Computed values

Crystal & Symmetry & Case & Functional & Result & expt. \\
\hline
LaPtIn2 & Cmcm & neutral In vacancy, In-rich & r²SCAN & formation energy 1.60 eV & - \\
KGaSe2 & I4/mcm & (110) surface & r2SCAN+rVV10 & surface energy 0.33 J/m² & - \\
Sc2CO & I41/amd & - & r²SCAN & density 4.10 g/cm³; energy above competing phases -76 meV/atom; states at Fermi level 0.03 per eV per atom & - \\
NiLuO$_3$ & P2$_1$/c, #14 & - & r2SCAN+U & largest atomic moment 1.49 μB; magnetisation 0.23 T; lead of parallel spins over the best other order 24 meV per magnetic atom & ordered moment = 0.7 μB (monoclinic P21/n, for Ni, smaller-moment Ni site, charge-ordered) \\
Cu$_7$Se$_4$ & P$\bar{1}$, #2 & - & r²SCAN & density 6.19 g/cm³; energy above competing phases 25 meV/atom; cohesive energy 3.55 eV/atom; states at Fermi level 0.30 per eV per atom & - \\
Ir$_2$Ba$_3$O$_9$ & P6$_3$/mmc, #194 & - & r²SCAN & largest atomic moment 0.96 μB; magnetisation 0.00 T & - \\
Ir$_2$Ti$_3$O$_{10}$ & Cmmm, #65 & - & r²SCAN & shear modulus 107 GPa; Young's modulus 280 GPa & - \\
AlIn$_2$AgSb$_2$Te$_2$ & P$\bar{4}$m2, #115 & - & r2SCAN+rVV10 & formation energy -0.26 eV per atom & - \\
Ag$_2$BaSiSe$_4$ & Ama2, #40 & - & HSE06 with spin-orbit coupling & excess of the least direct gap over the band gap by HSE06 with spin-orbit coupling 0.29 eV; narrowing of HSE06's band gap by spin-orbit coupling 0.01 eV & - \\
Sc6Sb5Se & C2/m & - & r2SCAN+rVV10 & bulk modulus 74 GPa & - \\
Tl$_2$NdCa & P4/mmm, #123 & - & BEEF-vdW & formation energy -0.35 eV per atom & - \\
Zr$_3$AlGe$_2$Te$_3$ & Pmmn, #59 & - & r²SCAN & bulk modulus 88 GPa & - \\